gaseous RuF6 (name: ruthenium hexafluoride) was studied in PBE0-D3(BJ)//ωB97X-D3(BJ) (remark: not checked against measurements; a ground state's spin is unsure; the ion may have a lower form), where its first adiabatic ionization energy equals 13.71 eV.